## amorphous In-Ga oxide (In:Ga = 2:1), O atom (bonded to 2 In and 1 Ga; 2.38 Å from the defect) at interstitial H (charge -1; as a hydroxyl; nearest metals Ga at 2.4 Å, In at 2.7 Å, In at 2.8 Å, Ga at 2.8 Å and In at 3.0 Å)
HSE06 on r2SCAN geometries results
remark: such values missed their lab check; a learned potential made the glass; it may ionize in a larger cell; metals trap two of the electrons, and in HSE06 such forms are almost never as stable as charge +1
nuclear quadrupole coupling constant C_Q of ¹⁷O: 4.09 MHz

## amorphous ternary oxide containing gallium and zinc in a mole ratio of 2 to 1, O atom (bonded to 1 Ga and 2 Zn at 1.80 to 1.95 Å), defect-free, quenched sample 8
r2SCAN with semicore states results
remark: such values missed their lab check; a learned potential made the glass
nuclear quadrupole coupling constant C_Q of ¹⁷O: 4.86 MHz

## amorphous In-Ga-Zn-O (In:Ga:Zn = 1:1:2), O atom (bonded to 2 In and 2 Zn; 2.89 Å from the defect) at an O vacancy holding two H (charge 0; as two H on metals; the missing O was bonded to 2 In and 2 Zn; nearest metals Zn at 1.8 Å, In at 2.2 Å, In at 2.4 Å, Zn at 2.6 Å and Ga at 3.3 Å)
r2SCAN results
remark: such values missed their lab check; a learned potential made the glass
nuclear quadrupole coupling constant C_Q of ¹⁷O: 1.82 MHz
electric field gradient asymmetry parameter: 0.53

## amorphous ternary oxide containing indium and zinc in a mole ratio of 1 to 1, O atom (bonded to 3 In and 1 Zn; 3.59 Å from the defect) at an O vacancy (charge +2; the missing O was bonded to 2 In and 2 Zn; nearest metals In at 2.4 Å, In at 2.7 Å, Zn at 2.7 Å, Zn at 2.7 Å and Zn at 2.7 Å)
HSE06 on r2SCAN geometries results
remark: such values missed their lab check; a learned potential made the glass
nuclear quadrupole coupling constant C_Q of ¹⁷O: 1.15 MHz

## amorphous In-Zn oxide (In:Zn = 1:2), O atom (bonded to 2 In and 2 Zn; 3.59 Å from the defect) at interstitial H (charge -1; as H on metal; nearest metals Zn at 1.7 Å, Zn at 1.7 Å, Zn at 2.6 Å, Zn at 2.7 Å and Zn at 2.9 Å)
LAK on r2SCAN geometries results
remark: such values missed their lab check; a learned potential made the glass; usually not the lowest form at this charge; includes a lasting rearrangement of the glass; the sign means little, as η is near 1
nuclear quadrupole coupling constant C_Q of ¹⁷O: 1.74 MHz

## amorphous ternary oxide containing gallium and zinc in a mole ratio of 5 to 1, O atom (bonded to 3 Ga; 3.06 Å from the defect) at an O vacancy holding one H (charge +1; as H on metal; the missing O was bonded to 2 Ga and 1 Zn; nearest metals Ga at 1.7 Å, Zn at 2.0 Å, Ga at 2.5 Å, Ga at 2.8 Å and Ga at 3.2 Å)
LAK on r2SCAN geometries results
remark: such values missed their lab check; a learned potential made the glass
nuclear quadrupole coupling constant C_Q of ¹⁷O: 4.78 MHz

## amorphous In-Zn oxide (In:Zn = 1:3), O atom (bonded to 1 In and 3 Zn at 1.96 to 2.47 Å), defect-free, quenched sample 5
r2SCAN with semicore states results
remark: such values missed their lab check; a learned potential made the glass
nuclear quadrupole coupling constant C_Q of ¹⁷O: -2.28 MHz

## amorphous ternary oxide containing indium and zinc in a mole ratio of 5 to 1, O atom (bonded to 3 In and 1 Zn; 3.18 Å from the defect) at interstitial H (charge -1; as H on metal; nearest metals In at 1.9 Å, In at 2.0 Å, Zn at 2.7 Å, In at 2.9 Å and In at 3.5 Å)
LAK on r2SCAN geometries results
remark: such values missed their lab check; a learned potential made the glass; usually not the lowest form at this charge; includes a lasting rearrangement of the glass
nuclear quadrupole coupling constant C_Q of ¹⁷O: -1.66 MHz

## amorphous Ga2O3 (a-Ga2O3), O atom (bonded to 3 Ga; 3.59 Å from the defect) at an O vacancy holding one H (charge +1; as H on metal; the missing O was bonded to 3 Ga; nearest metals Ga at 1.7 Å, Ga at 2.1 Å, Ga at 2.3 Å, Ga at 3.3 Å and Ga at 3.3 Å)
HSE06 on r2SCAN geometries results
remark: such values missed their lab check; a learned potential made the glass
nuclear quadrupole coupling constant C_Q of ¹⁷O: 5.92 MHz

## amorphous ternary oxide containing gallium and zinc in a mole ratio of 1 to 2, O atom (neighbours Ga at 1.81 Å (which has 4 O), Zn at 1.93 Å (4 O), Ga at 2.21 Å (5 O); 2.85 Å from the defect) at interstitial H (charge -1; as H on metal; nearest metals Zn at 1.6 Å, Zn at 1.7 Å, Ga at 2.7 Å, Zn at 3.0 Å and Ga at 3.5 Å)
LAK on r2SCAN geometries results
remark: such values missed their lab check; a learned potential made the glass; usually not the lowest form at this charge; includes a lasting rearrangement of the glass
nuclear quadrupole coupling constant C_Q of ¹⁷O: -4.99 MHz
electric field gradient asymmetry parameter: 0.77

## amorphous In-Ga-Zn-O (In:Ga:Zn = 2:3:1), O atom (bonded to 1 In, 1 Ga and 1 Zn; 3.26 Å from the defect) at interstitial H (charge +1; as a hydroxyl; nearest metals Ga at 2.5 Å, In at 2.7 Å, In at 2.9 Å, Zn at 3.1 Å and Ga at 3.1 Å)
LAK on r2SCAN geometries results
remark: such values missed their lab check; a learned potential made the glass
nuclear quadrupole coupling constant C_Q of ¹⁷O: 4.08 MHz

## amorphous In-Ga oxide (In:Ga = 3:1), O atom (bonded to 3 In at 2.07 to 2.14 Å), defect-free, quenched sample 8
LAK on r2SCAN geometries results
remark: such values missed their lab check; a learned potential made the glass
nuclear quadrupole coupling constant C_Q of ¹⁷O: 3.69 MHz

## amorphous In-Ga-Zn-O (In:Ga:Zn = 3:2:1), O atom (bonded to 2 In and 1 Ga; 2.86 Å from the defect) at an O vacancy holding one H (charge -1; as H on metal; the missing O was bonded to 3 In; nearest metals In at 1.9 Å, In at 2.0 Å, In at 2.4 Å, In at 3.0 Å and Ga at 3.5 Å)
r2SCAN results
remark: such values missed their lab check; a learned potential made the glass; metals trap two of the electrons, and in HSE06 such forms are almost never as stable as charge +1
nuclear quadrupole coupling constant C_Q of ¹⁷O: 3.38 MHz
electric field gradient asymmetry parameter: 0.71

## amorphous In-Ga oxide (In:Ga = 1:5), O atom (bonded to 1 In and 2 Ga; 2.98 Å from the defect) at an O vacancy holding one H (charge +1; as H on metal; the missing O was bonded to 4 Ga; nearest metals Ga at 1.9 Å, Ga at 2.1 Å, Ga at 2.5 Å, Ga at 2.7 Å and Ga at 3.0 Å)
HSE06 on r2SCAN geometries results
remark: such values missed their lab check; a learned potential made the glass; the structure isn't a minimum in HSE06; includes a lasting rearrangement of the glass
nuclear quadrupole coupling constant C_Q of ¹⁷O: 6.92 MHz

## amorphous In-Ga-Zn oxide (In:Ga:Zn = 1:4:1), O atom (bonded to 1 In and 2 Ga; 2.50 Å from the defect) at interstitial H (charge -1; as H on metal; nearest metals Ga at 1.5 Å, Ga at 2.6 Å, Ga at 2.6 Å, In at 2.9 Å and Zn at 3.2 Å)
HSE06 on r2SCAN geometries results
remark: such values missed their lab check; a learned potential made the glass; usually not the lowest form at this charge; includes a lasting rearrangement of the glass
nuclear quadrupole coupling constant C_Q of ¹⁷O: 5.71 MHz

## amorphous InGaZnO4 (cooled at 3 K/ps), O atom (bonded to 2 Ga and 1 Zn; 3.51 Å from the defect) at interstitial H (charge -1; as a hydroxyl; nearest metals Ga at 2.4 Å, Ga at 2.4 Å, Zn at 2.6 Å, Ga at 3.2 Å and Ga at 3.3 Å)
r2SCAN results
remark: such values missed their lab check; a learned potential made the glass; it may ionize in a larger cell; metals trap two of the electrons, and in HSE06 such forms are almost never as stable as charge +1
nuclear quadrupole coupling constant C_Q of ¹⁷O: 5.50 MHz
electric field gradient asymmetry parameter: 0.24

## amorphous In-Ga-Zn-O (In:Ga:Zn = 4:1:1), O atom (bonded to 4 In; 3.89 Å from the defect) at two interstitial H from a split H2 (charge 0; as one H on metal and a hydroxyl; the metals nearest to either H are In at 1.8 Å, In at 2.6 Å, In at 2.6 Å, In at 2.6 Å and In at 2.7 Å)
LAK on r2SCAN geometries results
remark: such values missed their lab check; a learned potential made the glass; the sign means little, as η is near 1
nuclear quadrupole coupling constant C_Q of ¹⁷O: -1.19 MHz

## amorphous ternary oxide containing indium and zinc in a mole ratio of 2 to 1, O atom (bonded to 3 In and 2 Zn at 2.00 to 2.54 Å), defect-free, quenched sample 5
r2SCAN with semicore states results
remark: such values missed their lab check; a learned potential made the glass
nuclear quadrupole coupling constant C_Q of ¹⁷O: 2.68 MHz

## amorphous ternary oxide containing indium and gallium in a mole ratio of 1 to 2, O atom (bonded to 2 In and 1 Ga; 3.10 Å from the defect) at an O vacancy (charge +2; the missing O was bonded to 3 Ga; nearest metals Ga at 2.1 Å, Ga at 2.4 Å, Ga at 2.5 Å, In at 3.2 Å and Ga at 3.3 Å)
r2SCAN results
remark: such values missed their lab check; a learned potential made the glass
nuclear quadrupole coupling constant C_Q of ¹⁷O: 5.66 MHz
electric field gradient asymmetry parameter: 0.05

## amorphous ternary oxide containing gallium and zinc in a mole ratio of 1 to 5, O atom (bonded to 4 Zn; 3.58 Å from the defect) at an O vacancy holding two H (charge 0; as two H on metals; the missing O was bonded to 2 Ga and 1 Zn; nearest metals Ga at 1.8 Å, Zn at 2.0 Å, Ga at 2.8 Å, Zn at 3.2 Å and Zn at 3.3 Å)
r2SCAN results
remark: such values missed their lab check; a learned potential made the glass; includes a lasting rearrangement of the glass
nuclear quadrupole coupling constant C_Q of ¹⁷O: 2.18 MHz
electric field gradient asymmetry parameter: 0.74

## amorphous ternary oxide containing gallium and zinc in a mole ratio of 1 to 1, O atom (bonded to 2 Ga and 1 Zn at 1.86 to 2.01 Å), defect-free, quenched sample 6
LAK on r2SCAN geometries results
remark: such values missed their lab check; a learned potential made the glass
nuclear quadrupole coupling constant C_Q of ¹⁷O: 4.49 MHz

## amorphous ternary oxide containing indium and zinc in a mole ratio of 1 to 5, O atom (bonded to 2 In and 2 Zn at 1.94 to 2.19 Å), defect-free, quenched sample 3
LAK on r2SCAN geometries results
remark: such values missed their lab check; a learned potential made the glass
nuclear quadrupole coupling constant C_Q of ¹⁷O: 2.18 MHz

## amorphous In-Ga-Zn-O (In:Ga:Zn = 2:1:3), O atom (bonded to 2 In and 2 Zn; 2.71 Å from the defect) at an O vacancy with one H 3.7 Å away (charge +1; as H on metal; the missing O was bonded to 3 In and 2 Zn; the metals nearest to the vacant site are Zn at 2.2 Å, In at 2.2 Å, In at 2.3 Å, In at 2.5 Å and Zn at 2.5 Å)
r2SCAN results
remark: such values missed their lab check; a learned potential made the glass
nuclear quadrupole coupling constant C_Q of ¹⁷O: 2.53 MHz
electric field gradient asymmetry parameter: 0.80

## amorphous In-Ga-Zn-O (In:Ga:Zn = 3:1:1), O atom (bonded to 1 In and 2 Ga at 1.84 to 2.10 Å), defect-free, quenched sample 5
r2SCAN with semicore states results
remark: such values missed their lab check; a learned potential made the glass
nuclear quadrupole coupling constant C_Q of ¹⁷O: 5.62 MHz

## amorphous In-Ga-Zn-O (In:Ga:Zn = 1:3:6), O atom (bonded to 1 Ga and 3 Zn at 1.87 to 2.06 Å), defect-free, quenched sample 7
LAK on r2SCAN geometries results
remark: such values missed their lab check; a learned potential made the glass
nuclear quadrupole coupling constant C_Q of ¹⁷O: -2.27 MHz

## amorphous In-Ga oxide (In:Ga = 1:1), O atom (bonded to 1 In and 3 Ga at 1.84 to 2.23 Å), defect-free, quenched sample 8
LAK on r2SCAN geometries results
remark: such values missed their lab check; a learned potential made the glass
nuclear quadrupole coupling constant C_Q of ¹⁷O: 1.48 MHz

## amorphous In-Ga-Zn-O (In:Ga:Zn = 1:2:1), O atom (bonded to 3 Ga; 3.73 Å from the defect) at interstitial H (charge -1; as a hydroxyl; nearest metals Ga at 2.2 Å, Zn at 2.4 Å, Zn at 2.5 Å, Ga at 2.5 Å and Zn at 2.6 Å)
LAK on r2SCAN geometries results
remark: such values missed their lab check; a learned potential made the glass; metals trap two of the electrons, and in HSE06 such forms are almost never as stable as charge +1; includes a lasting rearrangement of the glass
nuclear quadrupole coupling constant C_Q of ¹⁷O: 5.22 MHz

## amorphous In-Ga-Zn-O (In:Ga:Zn = 10:1:1), O atom (bonded to 2 In, 1 Ga and 1 Zn at 1.87 to 2.18 Å), defect-free, quenched sample 5
LAK on r2SCAN geometries results
remark: such values missed their lab check; a learned potential made the glass
nuclear quadrupole coupling constant C_Q of ¹⁷O: 2.96 MHz

## amorphous In-Ga-Zn-O (In:Ga:Zn = 3:1:2), O atom (bonded to 1 In, 1 Ga and 2 Zn; 2.88 Å from the defect) at an O vacancy holding two H (charge 0; as two H on metals; the missing O was bonded to 1 In and 2 Zn; nearest metals Zn at 2.0 Å, In at 2.0 Å, Zn at 2.3 Å, In at 3.2 Å and Ga at 3.5 Å)
r2SCAN results
remark: such values missed their lab check; a learned potential made the glass
nuclear quadrupole coupling constant C_Q of ¹⁷O: 2.21 MHz
electric field gradient asymmetry parameter: 0.35

## amorphous In-Ga-Zn-O (In:Ga:Zn = 5:1:6), O atom (neighbours Zn at 1.89 Å (which has 4 O), Ga at 1.95 Å (5 O), In at 2.14 Å (5 O); 2.35 Å from the defect) at interstitial H (charge -1; as H on metal; nearest metals Zn at 1.6 Å, In at 2.0 Å, Zn at 2.4 Å, Zn at 2.6 Å and Zn at 3.2 Å)
HSE06 on r2SCAN geometries results
remark: such values missed their lab check; a learned potential made the glass; usually not the lowest form at this charge; includes a lasting rearrangement of the glass
nuclear quadrupole coupling constant C_Q of ¹⁷O: 4.18 MHz
electric field gradient asymmetry parameter: 0.62